crystal, space group, system, theory, result, experiment
NiSnO3, R3c, -, r2SCAN+U and HSE06, static k value 10.4, "NiSnO3 (phase not stated): static permittivity 10 (ceramic, 293 K, at 1 MHz)"
PtCaGeO6, No. 163, temp. 300 K, r2SCAN meta-GGA, a-axis lattice thermal conductivity of a single 100 nm grain 8.2 W/mK; lattice contribution to the thermal conductivity along b within one grain of size 100 nm 8.2 W/mK; κL along c in a single 100 nm grain 2.5 W/mK, -